DFT results

Calculations on NiBi2O6 (space group P4_2/mnm) with DFT-HSE06 yield a maximum local spin moment of 1.733 μB. Calculations on the (1 0 0) Eu2CN2Cl2 surface (space group C2/m) (14.2 Å film) with DFT-r2SCAN yield a maximum local spin moment of 6.844 μB.